Computed values

crystal & system & theory & length of the newly formed Hf-F bond in the product [angstrom] \\
\hline
hydroxylated monoclinic HfO$_{2}$($\bar{1}$11) bearing 2.3 μ1-OH, 2.3 bridging OH and 2.3 H$_{2}$O per nm² & etch step *Hf + *OH + HF(g) + HF(g) → *Hf-F + HF(g) + H2O(g) (HF turning OH into H2O, with a second HF as the proton's relay), periodic surface cell, 1.31 nm² in area & r²SCAN+rVV10 & 1.99 \\